First-principles data

According to DFT-r2SCAN, Y3Ge7 in Cmmm (+3.6% biaxial strain in the (001) plane) has a density of states within about 0.2 eV of the Fermi level of 0.357 states/eV per atom, an energy relative to the unstrained cell of 19.57 meV/atom and a mean in-plane stress, positive in tension of 3.992 GPa. According to DFT-PBEsol, PbO2 in I41/amd (+1% biaxial strain in the (100) plane) has a density of states within about 0.2 eV of the Fermi level of 0.597 states/eV per atom, an energy relative to the unstrained cell of 1.903 meV/atom and a mean in-plane stress, positive in tension of 1.814 GPa. At the DFT-HSE06 level, Co3Cu2 in R-3m shows a density of states within about 0.2 eV of the Fermi level of 0.337 states/eV per atom, a spin polarisation near the Fermi level of -37.49 % and a largest spin moment on one atom of 2.094 μB. At the r2SCAN+D3(BJ) level, TaMo2S5Te in P3m1, #156 shows a density of states within about 0.2 eV of the Fermi level of 0.273 states/eV per atom, a shear modulus (Hill average) of 37.33 GPa, a Young's modulus (Hill average) of 91.79 GPa, an elastic constant C11 of 207.4 GPa, an elastic constant C12 of 57.16 GPa and an elastic constant C13 of 13.20 GPa. At the DFT-HSE06 level, AlNbRu2Co2 in Imm2 shows a density of states within about 0.2 eV of the Fermi level of 0.455 states/eV per atom. At the DFT (LDA) level, MnCo7 in Fm-3m, #225 shows a density of states within about 0.2 eV of the Fermi level of 1.756 states/eV per atom, a spin polarisation near the Fermi level of 11.97 % and a largest spin moment on one atom of 1.359 μB. According to DFT-HSE06, CaAuAs in P-6m2, #187 (+1.2% uniaxial strain along [1-100]) has a density of states within about 0.2 eV of the Fermi level of 0.171 states/eV per atom and a mean Fermi velocity of 5.606 10⁵ m/s. At the r2SCAN+rVV10 level, Ta2Cr in I4/mmm shows a density of states within about 0.2 eV of the Fermi level of 1.108 states/eV per atom and a mean Fermi velocity of 3.850 10⁵ m/s. According to r2SCAN-L, Nb4Mo3Ru in Pmmm (+1% biaxial strain in the (001) plane) has a density of states within about 0.2 eV of the Fermi level of 0.609 states/eV per atom. At the M06-SX level, CaAu4In2 in I4/mmm, #139 (-3% biaxial strain in the (100) plane, other dimensions held) shows a density of states within about 0.2 eV of the Fermi level of 0.239 states/eV per atom. According to DFT-HSE06, YHfPt2 in P4/mmm, #123 (remark: doubtful) has a density of states within about 0.2 eV of the Fermi level of 0.503 states/eV per atom. According to r2SCAN-L, Mn3B4 in Immm has a density of states within about 0.2 eV of the Fermi level of 0.467 states/eV per atom, a spin polarisation near the Fermi level of 10.08 % and a largest spin moment on one atom of 2.057 μB. As measured, Mn3B4 (Immm) has an ordered moment of 0.44 μB (powder, for Mn, Mn at 4(g) site, neutron diffraction). At the WC level, UCo4Sn in F-43m (+1.5% uniaxial strain along [111], other dimensions held) shows a density of states within about 0.2 eV of the Fermi level of 1.285 states/eV per atom. At the vdW-DF level, Ti3Ru2Cu in P4/mmm (+2.4% uniaxial strain along [001]) shows a density of states within about 0.2 eV of the Fermi level of 0.715 states/eV per atom. According to r2SCAN+SOC, cubic perovskite SrTaO3 has a density of states within about 0.2 eV of the Fermi level of 0.227 states/eV per atom. According to r2SCAN-L, V5RhIn2 in P-4m2 (+3% shear strain between [100] and [001]) has a density of states within about 0.2 eV of the Fermi level of 0.723 states/eV per atom. According to mBEEF, Hf3RuRh2 in P4/mmm, #123 (at 16 GPa) has a density of states within about 0.2 eV of the Fermi level of 0.663 states/eV per atom. At the HSE06+D3(BJ) level, NbTiMoS6 in P3m1, #156 (-1% biaxial strain in the (0001) plane) shows a density of states within about 0.2 eV of the Fermi level of 0.246 states/eV per atom, an energy relative to the unstrained cell of 3.070 meV/atom and a mean in-plane stress, positive in tension of -2.942 GPa. At the DFT-r2SCAN level, LuMnRuGe2 in I-4m2 shows a density of states within about 0.2 eV of the Fermi level of 0.323 states/eV per atom, a spin polarisation near the Fermi level of 12.23 % and a largest spin moment on one atom of 3.195 μB. According to AM05, WCo3 in Pm-3n, #223 (spins ferromagnetic) has a density of states within about 0.2 eV of the Fermi level of 1.153 states/eV per atom, a spin polarisation near the Fermi level of -76.96 % and a largest spin moment on one atom of 0.937 μB. At the DFT-HSE06 level, Pt2ZnGe2 in P-3m1, #164 (at 2 GPa) shows a density of states within about 0.2 eV of the Fermi level of 0.239 states/eV per atom. At the r2SCAN+rVV10 level, Pt2NiAuAl6 in P3m1, #156 shows a density of states within about 0.2 eV of the Fermi level of 0.183 states/eV per atom. At the HSEsol level, Pt2ZnAl2 in P-3m1, #164 (at 8 GPa) shows a density of states within about 0.2 eV of the Fermi level of 0.245 states/eV per atom, a shear modulus (Hill average) of 75.26 GPa, a Young's modulus (Hill average) of 201.1 GPa, an elastic constant C11 of 294.3 GPa, an elastic constant C12 of 154.9 GPa and an elastic constant C13 of 149.2 GPa. According to DFT (LDA), PtGe in P6_3/mmc, #194 has a density of states within about 0.2 eV of the Fermi level of 0.428 states/eV per atom, a mean Fermi velocity of 7.918 10⁵ m/s, a shear modulus (Hill average) of 37.46 GPa, a Young's modulus (Hill average) of 104.9 GPa, an elastic constant C11 of 197.2 GPa and an elastic constant C12 of 170.1 GPa. According to DFT-r2SCAN, PtMnPb2O6 in R-3, #148 has a density of states within about 0.2 eV of the Fermi level of 0.239 states/eV per atom, a spin polarisation near the Fermi level of 54.46 % and a largest spin moment on one atom of 3.193 μB. At the BLYP+SOC level, Ru2PtNiAl4 in P4mm shows a density of states within about 0.2 eV of the Fermi level of 0.391 states/eV per atom. According to rVV10, Ge2Sn3C3 in Pm (+1.5% uniaxial strain along [100]) has a density of states within about 0.2 eV of the Fermi level of 0.069 states/eV per atom. At the DFT-r2SCAN level, Mo3Ru2Cu3 in R32, #155 shows a density of states within about 0.2 eV of the Fermi level of 0.612 states/eV per atom, a shear modulus (Hill average) of 77.32 GPa, a Young's modulus (Hill average) of 207.9 GPa, an elastic constant C11 of 347.6 GPa, an elastic constant C12 of 160.9 GPa and an elastic constant C13 of 172.8 GPa. At the SOGGA11 level, Sc3ZrPd2 in P4/mmm, #123 shows a density of states within about 0.2 eV of the Fermi level of 0.985 states/eV per atom. At the DFT-HSE06 level, InPbSb in R3m, #160 shows a density of states within about 0.2 eV of the Fermi level of 0.307 states/eV per atom. At the SG4 level, La4Al2O in I4/mmm (+3.6% shear strain between [110] and [001]) shows a density of states within about 0.2 eV of the Fermi level of 0.911 states/eV per atom. At the DFT (LDA) level, LaTiP2 in R-3m, #166 shows a density of states within about 0.2 eV of the Fermi level of 0.548 states/eV per atom and a mean Fermi velocity of 4.143 10⁵ m/s.